Calculated properties

rev-vdW-DF2 on r2SCAN+rVV10 geometries gives one He atom in As2Se3 (amorphous) (diffusion bottleneck in a single cell, its center 2.08 Å from the closest atom of the guest-free glass, closest contact d(He–Se) = 2.61 Å) (remark: not checked against measurements; a learned potential made the glass; a lower path may be missing) an Ea for permeation (highest transition state on the easiest route through the glass vs. the free gas) of 0.49 eV and a bottleneck energy of the easiest diffusion path through the glass, relative to the most stable site of 0.47 eV.
rev-vdW-DF2 on r2SCAN+rVV10 geometries gives one triplet O2 molecule in amorphous MgSiO3 (at one cell's bottleneck, in a ring of 3 Mg, 2 Si and 5 O atoms, centred 1.54 Å from the nearest atom of the undisturbed glass, closest contact O to Mg 1.97 Å) (remark: not checked against measurements; a learned potential made the glass; bonds of the glass change; the search can miss sites where the gas takes an electron or reacts; the gas is partly an ion, which semilocal DFT favours; a lower path may be missing) an Ea for permeation (highest transition state on the easiest route through the glass vs. the free gas) of 3.16 eV and a bottleneck energy of the easiest diffusion path through the glass, relative to the most stable site of 2.92 eV.
r2SCAN+rVV10 gives one H2 molecule in ZrSiO4 (amorphous) (at one cell's bottleneck, in a ring of 3 Zr, 3 Si and 6 O atoms, centred 1.27 Å from the nearest atom of the undisturbed glass, closest contact H to O 1.94 Å) (remark: not checked against measurements; a learned potential made the glass; bonds of the glass change) an Ea for permeation (highest transition state on the easiest route through the glass vs. the free gas) of 1.35 eV, a bottleneck energy of the easiest diffusion path through the glass, relative to the most stable site of 1.41 eV and a zero-point contribution to the permeation barrier of 0.14 eV.
r2SCAN+rVV10 predicts that one N2 molecule in amorphous SiOₓ with x = 1.75 (modelled as Si40O70) (at one cell's bottleneck, in a ring of 7 Si and 7 O atoms, centred 1.96 Å from the nearest atom of the undisturbed glass, closest contact N to O 2.54 Å) (remark: not checked against measurements; the glass is a bond-switching model) has an Ea for permeation (highest transition state on the easiest route through the glass vs. the free gas) of 0.98 eV, a bottleneck energy of the easiest diffusion path through the glass, relative to the most stable site of 1.29 eV and a zero-point contribution to the permeation barrier of 0.05 eV.
rev-vdW-DF2 on r2SCAN+rVV10 geometries predicts that one N2 molecule in amorphous La2Si2O7 (at one cell's bottleneck, centred 1.68 Å from the nearest atom of the undisturbed glass, closest contact N to O 2.44 Å) (remark: not checked against measurements; a learned potential made the glass; bonds of the glass change; what the saddle joins is unconfirmed; the barrier is only a lower bound for its path; one of the path's saddles is unconfirmed, so the barrier may be too low) has an Ea for permeation (highest transition state on the easiest route through the glass vs. the free gas) of 2.32 eV and a bottleneck energy of the easiest diffusion path through the glass, relative to the most stable site of 1.84 eV.
r2SCAN+rVV10 predicts that one triplet O2 molecule in HfAl2O5 (amorphous) (diffusion bottleneck in a single cell, its center 1.74 Å from the closest atom of the guest-free glass, closest contact d(O–Al) = 1.92 Å) (remark: not checked against measurements; a learned potential made the glass; bonds of the glass change; the search can miss sites where the gas takes an electron or reacts; for the intact gas, which may also react with the glass; what the saddle joins is unconfirmed; the gas is partly an ion, which semilocal DFT favours; some of the gas's spin passes to the glass; one of the path's saddles is unconfirmed, so the barrier may be too low; a lower path may be missing; the top is approximate, as no saddle converged) has an Ea for permeation (highest transition state on the easiest route through the glass vs. the free gas) of 4.23 eV, a bottleneck energy of the easiest diffusion path through the glass, relative to the most stable site of 4.05 eV and a zero-point contribution to the permeation barrier of 0.08 eV.
r2SCAN+rVV10 gives one CO molecule in GeS2 (amorphous) (diffusion bottleneck in a single cell, its center 2.46 Å from the closest atom of the guest-free glass, closest contact d(O–S) = 3.00 Å) (remark: not checked against measurements; a learned potential made the glass) an Ea for permeation (highest transition state on the easiest route through the glass vs. the free gas) of 0.36 eV, a bottleneck energy of the easiest diffusion path through the glass, relative to the most stable site of 0.51 eV and a zero-point contribution to the permeation barrier of 0.03 eV.